First-principles data

crystal  system  method  product-state bond length of the newly formed Hf–O bond [Å]
AlN(101̄0) with full OH coverage of the surface Al sites and full H coverage of the surface N sites (one per site)  reaction O-H* + Hf(NMe2)4 → O-Hf(NMe2)3* + HNMe2 (first ligand exchange), 0.93 nm² surface cell  r²SCAN+rVV10  1.93